Crystal	Space group	Functional	Refractive index at 589 nm (at 66° from b)	Refractive index at 589 nm (at 10° from a)	Refractive index at 589 nm (at 24° from c)
CeHfV2O6	P1, no. 1	r²SCAN+U shifted to the HSE06 gap	2.21	2.40	2.71